Crystal, Method, Remark, Result
non-crystalline In-Zn-Sn-Hf-O (cation ratio In:Zn:Sn:Hf = 61:24:10:5), r2SCAN+rVV10, a learned potential made the glass, density 6.794 g/cm³; Young's modulus 108 GPa; mean coordination of the cations 5.32; mean bond length 2.112 Å; formation energy -1.85 eV/atom
non-crystalline Al-Sr-O (cation ratio Al:Sr = 50:50), r2SCAN meta-GGA, a learned potential made the glass, static dielectric constant 10.7
non-crystalline Hf-Al-La-Si-O (cation ratio Hf:Al:La:Si = 54:25:14:7), r2SCAN meta-GGA, a learned potential made the glass, static dielectric constant 16.3
amorphous Hf52Ti27Sr21 oxide, r2SCAN with HSE06's shift, a learned potential made the glass, calculated Tauc gap 4.43 eV; refractive index at 633 nm 2.073